Crystal  Case  Theory  Remark  Result
*CCHCHCHO → *CCHCHCO + *H over Pt(111)  -  RPBE//rev-vdW-DF2  -  activation barrier relative to the adsorbed reactant 0.36 eV
Ti(C₆H₆)₂* fragmentation step giving Ti(C₆H₆)* + C₆H₆* on a Ti₅Si₃(0001) slab with an Si/Ti mixed termination  -  RPBE//rev-vdW-DF2  -  activation barrier relative to the adsorbed reactant 0.77 eV; Ea,app (from the gas-phase reactant) 0.27 eV
conversion of surface-bound CH₃OH to surface-bound CH₃O and one H adatom on Ir(111) with acac preadsorbed at an areal density of 3.1 nm⁻²  1.61 nm² cell, acac: acetylacetonate  optB88-vdW//rev-vdW-DF2  the same calculation in rev-vdW-DF2 missed its lab check on clean surfaces' barriers; the layer has a lower arrangement that the search missed; the layer rearranges into a higher form than its reference, and a lower one may exist; the search may have missed a lower arrangement of the layer  activation barrier relative to the adsorbed reactant 0.98 eV; Ea,app (from the gas-phase reactant) 0.47 eV
the reaction Si3H8* → SiH3SiH2SiH2* + H* on Si-terminated NiSi2(111) precovered with 5.2 CH2CHCH2 per nm²  1.15 nm² cell  rev-vdW-DF2  this method missed its lab check on clean surfaces' barriers; the surface itself rearranges; the layer has a lower arrangement that the search missed; the search may have missed a lower arrangement of the layer; the barrier may be too low, as DFT didn't follow the whole path  activation barrier relative to the adsorbed reactant 1.95 eV; Ea,rev (from separately adsorbed products) 2.10 eV
reaction Hf(HCl)(NH2)Cp2Cl* → Hf(NH2)Cp2Cl* + HCl* on Hf/N-terminated HfN(100)  -  optB88-vdW//rev-vdW-DF2  the same calculation in rev-vdW-DF2 missed its lab check; an adsorbate's ring lies on the surface, and has nearly left its metal; only an estimate, as no saddle converged; a reactant or product has no intact minimum; further bonds break past the saddle  activation barrier relative to the adsorbed reactant 0.04 eV
surface AlH(CH₃)₂ splitting into AlH(CH₃) and CH₃, all adsorbed, on Al-terminated θ-CuAl₂(001) precovered with 2.2 hfac per nm²  1.83 nm² cell, hfac: hexafluoroacetylacetonate  RPBE//rev-vdW-DF2  the layer rearranges into a lower form than its reference; counts from the reactant's rearranged layer; the search may have missed a lower arrangement of the layer  activation barrier relative to the adsorbed reactant 0.40 eV
reaction Rh(EtCp)(cod)* → Rh(cod)* + (EtCp)* on Rh(211) precovered with 1.1 (EtCp) per nm²  1.78 nm² cell, cod: 1,5-cyclooctadiene  rev-vdW-DF2  this method missed its lab check on clean surfaces' barriers; an adsorbate's ring lies on the surface, and has nearly left its metal  activation barrier relative to the adsorbed reactant 0.18 eV
reaction Ta(NH2)Cp(CO)2* → TaCp(CO)2* + NH2* on N-terminated ε-TaN(10-11)  -  RPBE//rev-vdW-DF2  further bonds break past the saddle  activation barrier relative to the adsorbed reactant 0.43 eV
*CH₃CH(CH₃)NCCH₃ → *CH₃C(CH₃)NCCH₃ + *H on NiAl(100) (Al-terminated)  -  rev-vdW-DF2  this method missed its lab check  activation barrier relative to the adsorbed reactant 0.88 eV
reaction RuCp2* → Ru(cyclo[CCHCHCHCH])(Cp)* + H* on Ru(10-15) precovered with 11.8 H per nm²  simulation cell of 1.69 nm² in the surface plane  rev-vdW-DF2  this method missed its lab check on clean surfaces' barriers; an adsorbate's ring lies on the surface, and has nearly left its metal  activation barrier relative to the adsorbed reactant 0.47 eV
reaction Al(EtCp)Cl2* → Al(EtCp)Cl* + Cl* on Al/Co-terminated CoAl(110)  -  RPBE//rev-vdW-DF2  an adsorbate's ring lies on the surface, and has nearly left its metal  activation barrier relative to the adsorbed reactant 0.11 eV
the reaction MoCl5* → MoCl4* + Cl* on Si-terminated Mo3Si(110) precovered with 3.0 N(CH3)2 per nm²  1.35 nm² cell  rev-vdW-DF2  this method missed its lab check on clean surfaces' barriers; the layer rearranges into a higher form than its reference, and a lower one may exist  activation barrier relative to the adsorbed reactant 0.19 eV; Ea,app (from the gas-phase reactant) -2.95 eV; ETS(covered) − ETS(clean), both relative to the gas phase 0.58 eV
SiH₃CH₃* → SiH₂CH₃* + H* on I-precovered, Si-terminated NbSi₂(101̄2) (5.2 I/nm²)  simulation cell of 1.53 nm² in the surface plane  RPBE//rev-vdW-DF2  the surface itself rearranges; an adsorbed state may be short-lived; the layer rearranges into a higher form than its reference, and a lower one may exist; the reactant is unbound in this method, so this means little  activation barrier relative to the adsorbed reactant 0.25 eV
the reaction SiH2Cl2* → SiHCl2* + H* on Ni-terminated δ-Ni2Si(100) (axes b < a < c) precovered with 5.7 Cl per nm²  1.05 nm² cell  optB88-vdW//rev-vdW-DF2  the same calculation in rev-vdW-DF2 missed its lab check on clean surfaces' barriers; the layer rearranges into a higher form than its reference, and a lower one may exist  activation barrier relative to the adsorbed reactant 0.34 eV; Ea,rev (from separately adsorbed products) 0.50 eV
the reaction CH3CH2OH* → CH2CH2OH* + H* on Mo(110) precovered with 1.1 PhMe per nm²  1.75 nm² cell  r²SCAN+rVV10//rev-vdW-DF2  the same calculation in rev-vdW-DF2 missed its lab check on clean surfaces' barriers  activation barrier relative to the adsorbed reactant 0.73 eV; Ea,rev (from separately adsorbed products) 1.39 eV
reaction Ti(N(CH3)2)4* → Ti(CH3NCH2)(N(CH3)2)3* + H* on Si-terminated C54-TiSi2(111) precovered with 5.5 I per nm²  simulation cell of 1.82 nm² in the surface plane  rev-vdW-DF2  this method missed its lab check on clean surfaces' barriers; the barrier may be too high, as the path starts above the reactants' lowest state  activation barrier relative to the adsorbed reactant 0.76 eV
reaction Al(CH₃)₂* → Al(CH₃)* + CH₃* on Al-terminated D0₂₃-ZrAl₃(110)  -  r²SCAN+rVV10//rev-vdW-DF2  the same calculation in rev-vdW-DF2 missed its lab check  activation barrier relative to the adsorbed reactant 0.04 eV
bond scission in CH₂NH₂* to give CH₂* and NH₂* on NiSi(010) with a mixed Ni–Si termination (axis convention b < a < c)  -  r²SCAN+rVV10//rev-vdW-DF2  the same calculation in rev-vdW-DF2 missed its lab check  activation barrier relative to the adsorbed reactant 1.30 eV
SiCl₂OCH₃* decomposition to CH₃O* and SiCl₂* over the Si-terminated (210) facet of HfSi (lattice parameters ordered b < c < a)  -  rev-vdW-DF2  this method missed its lab check  activation barrier relative to the adsorbed reactant 0.60 eV
elementary step *CH₄ → *CH₃ + *H over Sc/Si-terminated ScSi(010) (lattice parameters ordered c < a < b)  -  rev-vdW-DF2  this method missed its lab check  activation barrier relative to the adsorbed reactant 1.20 eV; Ea,app (from the gas-phase reactant) 0.94 eV
elementary step Al(CH₃CH(CH₂)CH₃)3(ads) → Al(CH₃CH(CH₂)CH₃)2(ads) + CH₃CH(CH₂)CH₃(ads) on Cl-precovered RuAl(100) (Al termination, 3.7 Cl nm⁻²)  simulation cell of 1.61 nm² in the surface plane  rev-vdW-DF2  this method missed its lab check on clean surfaces' barriers  activation barrier relative to the adsorbed reactant 0.70 eV; Ea,app (from the gas-phase reactant) -1.32 eV; ETS(covered) − ETS(clean), both relative to the gas phase -0.34 eV
SiH₂I₂(ads) → SiHI₂(ads) + H(ads) on TaSi₂(101̄2) (Si termination, Si precoverage 11.8 nm⁻²)  simulation cell of 1.53 nm² in the surface plane  RPBE//rev-vdW-DF2  the reactant is unbound in this method, so this means little  activation barrier relative to the adsorbed reactant 0.39 eV
SiH₂Cl₂* → SiH₂Cl* + Cl* on CsCl-type RuSi(110), Ru/Si termination, 16.5 Ru per nm² precoverage  simulation cell of 0.97 nm² in the surface plane  r²SCAN+rVV10//rev-vdW-DF2  the same calculation in rev-vdW-DF2 missed its lab check on clean surfaces' barriers; the program warned about an electronic state; an adsorbed state may be short-lived; it may split as it lands; the surface itself rearranges; a lower path, on which other bonds change too, may exist; the path may rise further; only an estimate, as no saddle converged  activation barrier relative to the adsorbed reactant 0.60 eV
*MoOI₃ → *MoI₃ + *O on Mo₅Si₃(110) (Si-terminated)  -  optB88-vdW//rev-vdW-DF2  the same calculation in rev-vdW-DF2 missed its lab check  activation barrier relative to the adsorbed reactant 0.18 eV
decomposition of adsorbed Si₂H₆ to adsorbed SiH₃SiH₂ and adsorbed H on silicon-terminated tetragonal WSi₂(112) with 14.5 extra silicon atoms preadsorbed per square nanometer  simulation cell of 1.24 nm² in the surface plane  optB88-vdW//rev-vdW-DF2  the same calculation in rev-vdW-DF2 missed its lab check on clean surfaces' barriers; the surface itself rearranges; the layer rearranges into a lower form than its reference; an adsorbed state may be short-lived; the search may have missed a lower arrangement of the layer  activation barrier relative to the adsorbed reactant 0.37 eV
the reaction NiH(tmeda)Cl* → Ni(tmeda)Cl* + H* on Al-terminated Ni2Al3(10-11)  tmeda: tetramethylethylenediamine  r²SCAN+rVV10//rev-vdW-DF2  the same calculation in rev-vdW-DF2 missed its lab check  activation barrier relative to the adsorbed reactant 0.61 eV
I elimination from adsorbed SiFI₂ to adsorbed SiFI on Si-terminated ZrSi₂(021) (lattice axes c < a < b)  -  r²SCAN+rVV10//rev-vdW-DF2  the same calculation in rev-vdW-DF2 missed its lab check  activation barrier relative to the adsorbed reactant 0.41 eV
the reaction SiH3CH3* → CH3* + SiH3* on Co/Si-terminated CoSi(100) precovered with 8.5 Cl per nm²  1.17 nm² cell  RPBE//rev-vdW-DF2  the surface itself rearranges; the saddle has no imaginary mode on a rigid slab; the layer rearranges into a higher form than its reference, and a lower one may exist; the reactant is unbound in this method, so this means little  activation barrier relative to the adsorbed reactant 3.97 eV